DFT results

MACE-MPA-0 (machine-learned potential) gives tetragonal Ba₂ZrNbO₆ (P4/mmm, tetragonal) an elastic constant C44 of 64.58 GPa, a Poisson's ratio (Hill average) of 0.284, a longitudinal speed of sound in a polycrystal of 6.346 km/s, a transverse speed of sound in a polycrystal of 3.486 km/s and an elastic Debye temperature of 470.4 K. DFT (PBEsol) predicts that hexagonal MgZrInC (P-6m2, hexagonal) has a formation energy of -0.30 eV per atom.